Calculated properties

| formula | symmetry | case | functional | result |
|---|---|---|---|---|
| Cd4TeS3 | P-43m | +0.8% uniaxial deformation along [111] | DFT (LDA) | lowest zone-centre optic mode frequency (negative when imaginary) 44.71 1/cm |
| vacancy-ordered double perovskite caesium hexachloroplumbate(IV) | - | +0.75% uniaxial deformation along [111] | DFT (PBE) | electron effective mass 0.63 m₀ |